Calculated properties

Crystal, System, Functional, Remark, Result
Si(100)-2×1 with the dangling bond of every dimer atom saturated by one Cl, "etch step (*Si)2(*SiCl)SiCl + HCl(g) → (*Si)2SiCl2 + *SiHCl (HCl breaking the Si-Si dimer bond; biaxially strained by -2%), 1.14 nm² cell", r2SCAN+rVV10, -, Si-Cl distance at the transition state (a bond that the reaction forms) 3.12 Å; Si-H distance at the transition state (a bond that the reaction forms) 1.73 Å; Cl-H distance at the transition state (a bond that the reaction breaks) 1.84 Å; Si-Si distance at the transition state (a bond that the reaction breaks) 2.91 Å; lower bound on the transition state's imaginary frequency 662 cm-1
"a-SiO₂ surface, OH coverage 4.1 nm⁻²", "etch step (*O)2SiF2 + HCl(g) → (*O)SiClF2 + *OH (HCl breaking the Si-O back bond), at a site where one Si atom starts bonded to F at 1.58, F at 1.58, O at 1.59, O at 1.61 Å, 1.45 nm² cell", r2SCAN+rVV10, "one patch of a glass that a learned potential made; one site of one small amorphous model; the reference surface relaxed to a lower form; the surface is metastable, as it has a lower form", Si-Cl distance at the transition state (a bond that the reaction forms) 2.57 Å; O-H distance at the transition state (a bond that the reaction forms) 1.05 Å; Cl-H distance at the transition state (a bond that the reaction breaks) 1.78 Å; Si-O distance at the transition state (a bond that the reaction breaks) 1.74 Å; lower bound on the transition state's imaginary frequency 183 cm-1